[HSE06@PBE] kalsilite (KAlSiO4) (space group P6_3), (0001) in-plane biaxial strain of -1%: calculated energy band gap = 6.4 eV
[mBJ] trigonal ordered Cd0.5Zn0.5Te (space group P3m1), +1.5% biaxial (0001) strain at constant perpendicular cell length: electron effective mass m* = 0.15 m_0